compound; symmetry; functional; result
Ba2YPuO6; I4/m, No. 87; r2SCAN+U; "electrons per atom (filled shells, Ba 5p) 5.9; band centre from the valence band top (filled shells, Ba 5p) -11.20 eV; electrons per atom (filled shells, Y 4d) 1.3; band centre from the valence band top (filled shells, Y 4d) -2.59 eV; electrons per atom (filled shells, Pu 6d) 1.7; band centre from the valence band top (filled shells, Pu 6d) -2.97 eV"
RbRhIO6; P312, No. 149; DFT-r2SCAN; "electrons per atom (filled shells, Rb 4p) 6.0; band centre from the valence band top (filled shells, Rb 4p) -8.99 eV; electrons per atom (filled shells, Rh 4d) 6.9; band centre from the valence band top (filled shells, Rh 4d) -3.20 eV; electrons per atom (filled shells, I 5p) 1.5; band centre from the valence band top (filled shells, I 5p) -6.99 eV"
CaCoN; P4/mmm, No. 123; DFT-r2SCAN; "electrons per atom (filled shells, Co 3d) 7.7; band centre from the valence band top (filled shells, Co 3d) -2.11 eV; electrons per atom (filled shells, N 2p) 4.5; band centre from the valence band top (filled shells, N 2p) -4.09 eV"
C14H22Cl4N4; P-1, No. 2; r2SCAN+rVV10; "electrons per atom (filled shells, C 2p) 2.8; band centre from the valence band top (filled shells, C 2p) -5.14 eV; electrons per atom (filled shells, H 1s) 0.6; band centre from the valence band top (filled shells, H 1s) -5.79 eV; electrons per atom (filled shells, N 2p) 3.4; band centre from the valence band top (filled shells, N 2p) -6.76 eV"